Calculated properties

| crystal | symmetry | method | remark | result |
|---|---|---|---|---|
| Al₂PAs | C2/m | PET-OMAD-S (machine-learned potential) | - | Voigt–Reuss–Hill shear modulus 33.16 GPa; Hill-averaged Young's modulus 85.43 GPa; ν (Hill average) 0.288; HV (empirical estimate) 5.007 GPa; longitudinal wave speed cL in a polycrystal 6.120 km s⁻¹; transverse sound velocity vt of the polycrystalline aggregate 3.338 km s⁻¹ |
| CsBiSTe | R3m | r²SCAN | without LO-TO splitting | highest optical phonon frequency at Γ 204 cm-1 |